First-principles data

Formula, Space group, Case, Theory, Remark, Calculated energy band gap [eV], experiment
InGa5BN7, R3m, -, GW (G0W0 from HSE06), -, 2.01, -
LaYScAlO6, "R3, #146", +1.6% biaxial strain in the (0001) plane, r²SCAN, -, 4.81, -
PtV2Se6, "C2/m, #12", spins ferromagnetic, HSE06+D3(BJ), -, 0.00, -
mercurous fluoride, "I4/mmm, #139", -, RS-DDH, -, 3.00, -
FeV2S6, "C2/m, #12", -, rev-vdW-DF2, -, 0.00, -
CsKSnF6, P312, on the lattice of CsTlSnF6, PBEsol0, -, 8.41, -
calcium sulfide, "P63/mmc, #194", -, GGA-PBEsol, -, 2.59, CaS (Fm-3m): band gap 4.4 eV (indirect)
C10H3Br2Cl2IN2, "P1, #1", at 2 GPa, HSE06+D3, -, 3.92, -
Hg2Cd3Se4Te, "Imm2, #44", -2% biaxial strain in the (100) plane, HSE, -, 0.53, -
VAl2, "I4/mmm, #139", -, HSE, not the ground state, 0.00, -
V8Ge, "I4/mmm, #139", -, BEEF-vdW, -, 0.00, -
Fr2ZnCdAs2, P-6m2, +1% biaxial strain in the (0001) plane, r²SCAN, -, 0.00, -
Sr2MnWO6, "P21/c, #14", +2.4% biaxial strain in the (100) plane, HSE, not the ground state, 2.81, -
InAgS, R-3m, -, HSE, -, 0.00, -
C4H10Cl2N10Zn, "C2/c, #15", -, r2SCAN+rVV10, -, 4.67, -
RbMgAuTe2, "Cmme, #67", -, GGA-PBEsol, -, 1.92, -